Q: What does r2SCAN+rVV10 give for the (20-1) surface of MgAl3NOF12 in Cm (remark: may be polar)?
A: The surface energy is 0.78 J/m².

Q: What does r2SCAN+rVV10 give for the (0 0 1) surface plane of orthorhombic Au2BaSiTe4 in I222, no. 23?
A: The surface energy is 0.37 J/m².